Calculated properties

compound	system	method	remark	result
polar o-Hf0.5Zr0.5O2 with 3.12% of the cations replaced by Ba and 1.56% of the O sites left vacant as compensation	uniform switching through the tetragonal structure, (001) film, ε_biax = +1%, one quasirandom Zr16Hf15BaO63 cell	HSE06 on r2SCAN+rVV10 geometries	the tetragonal structure is distorted	calculated energy gap (at the transition state) 5.5 eV
B3-type Al0.75Sc0.25N with cation-site occupancies of 4.17% Zn and 4.17% Zr	σ = 0, single SQS configuration, Al32Sc12Zr2Zn2N48	HSE06 on r2SCAN+rVV10 geometries	this method missed its lab check	calculated energy gap (counting any defect levels) 3.4 eV
monoclinic HfO2 (P21/c) alloyed with Sc and Mo at 12.5% and 6.25% of the metal sites, respectively	σ = 0, single SQS configuration, Hf26Sc4Mo2O64	r²SCAN	not checked against measurements	calculated energy gap (counting any defect levels) 1.9 eV
polar Pca2₁ ZrO2 with cation-site Sc and anion-site H fractions of 3.12% and 1.56% respectively	σ = 0, single SQS configuration, Zr31ScO63H	HSE06 on r2SCAN+rVV10 geometries	not checked against measurements	calculated energy gap (counting any defect levels) 5.5 eV
wurtzite-type ZnO containing Ce at 2.08% of cation sites and charge-balancing cation vacancies at 2.08% of cation sites	σ = 0, single SQS configuration, Zn46CeO48	HSE06 on r2SCAN+rVV10 geometries	this method missed its lab check	calculated energy gap (counting any defect levels) 2.6 eV
In/Y co-doped rocksalt AlN with 12.5% In and 12.5% Y on the cation sites	σ = 0, single SQS configuration, Al36In6Y6N48	HSE06 on r2SCAN+rVV10 geometries	this method missed its lab check	calculated energy gap (counting any defect levels) 3.9 eV
wurtzite-type AlN containing Zr at 6.25% of cation sites and charge-balancing cation vacancies at 2.08% of cation sites	(0001) thin film, in-plane biaxial strain +2%, one Al44Zr3N48 quasirandom supercell, homogeneous ferroelectric switching along the path through the planar h-BN-like configuration	HSE06 on r2SCAN+rVV10 geometries	-	calculated energy gap (at the transition state) 3.7 eV
2L MoGe2N4 (parallel, AbBcBbA BcCaCcB)	stacking order: bottom → top, anions: uppercase	HSE06 on r2SCAN+rVV10 geometries	not checked against measurements	calculated energy gap 1.3 eV